First-principles data

a-SiO$_2$ (4.1 OH/nm²), reaction O-H* + Ru(tmm)(CO)3 → O-Ru(CO)3(tmm·H)* (Ru(tmm)(CO)3 = tricarbonyl(trimethylenemethane)ruthenium) at a full inhibitor layer of butyltrihydroxysilane (bound by Si(nBu)(OH)3 + H* → SiC4H11O2* + H2O; 2.8 per nm²), 1.45 nm² cell, gas at 10 Pa | transition-state theory on optB88-vdW//r2SCAN+rVV10 (remark: not checked against measurements; from a constrained structure, not a true saddle; one patch of a glass that a learned potential made; the slab has a lower form; the true top may be higher; with estimated vibrations) | k$_B$ T² d ln k/dT for the reaction from the adsorbed state at 250 °C 0.66 eV | log10 of the rate constant from the adsorbed state in s⁻¹ at 250 °C 5.5 | log10 of the rate constant of the reverse reaction in s⁻¹ at 250 °C 10.9 | log10 of the forward rate per site in s⁻¹ at 250 °C, ignoring the reverse reaction -0.2